Computed values

Within r2SCAN with HSE06 band edges, Se vacancy in Mg5SeS4 (space group I4/mmm) (remark: further charges may be stable) is found to have a zero-phonon line for hole capture in charge state +1 of 1.93 eV, a lattice reorganization energy λ (h⁺ capture, initial q = +1) of 0.83 eV, a ⟨ħω⟩ (h⁺ capture, initial q = +1) of 35 meV, a S (Huang–Rhys, lower bound) for h⁺ capture at q = +1 of 23.5, a classical barrier for nonradiative hole capture in charge state +1 of 0.37 eV and a peak photon energy emitted if hole capture by the +1 charge state is radiative of 1.10 eV.
C replacing O (CO) in beta-NaGaO2 (at (0.04, 0.59, 0.36), Wyckoff 4a) was studied in r2SCAN with HSE06 band edges (remark: further charges may be stable), where its ZPL (e⁻ capture at q = +2) equals 2.36 eV, its lattice reorganization energy λ (e⁻ capture, initial q = +2) equals 1.36 eV, its mean energy of the phonons coupled to electron capture by a center of charge +2 equals 93 meV, its classical barrier for electron capture by multiphonon emission at a center of charge +2 equals 0.19 eV, its free-to-bound emission peak (radiative electron capture, initial q = +2) equals 1.00 eV and its FWHM at room temperature of the luminescence from electron capture by a centre of charge +2 equals 0.86 eV.
Within r2SCAN with HSE06 band edges, a N vacancy defect (VN) in CaSiN2 (space group Pbca) (8c site (0.2, 0.57, 0.41)) (remark: further charges may be stable) is found to have a ZPL (e⁻ capture at q = +3) of 3.32 eV, a lattice reorganization energy λ (e⁻ capture, initial q = +3) of 1.48 eV, a mean energy of the phonons coupled to electron capture by a center of charge +3 of 54 meV, a lower bound on the HR factor for electron capture at charge +3 of 27.2, a classical barrier for electron capture by multiphonon emission at a center of charge +3 of 0.57 eV and a free-to-bound emission peak (radiative electron capture, initial q = +3) of 1.84 eV.
C replacing Sb (CSb) in AgIn2SbTe2 (space group Cmc2_1) was studied in r2SCAN+rVV10 with HSE06 band edges, where its ZPL (e⁻ capture at q = 0) equals 0.28 eV, its lattice reorganization energy λ (e⁻ capture, initial q = 0) equals 0.07 eV, its free-to-bound emission peak (radiative electron capture, initial q = 0) equals 0.21 eV and its FWHM at room temperature of the luminescence from electron capture by a centre of charge 0 equals 0.14 eV.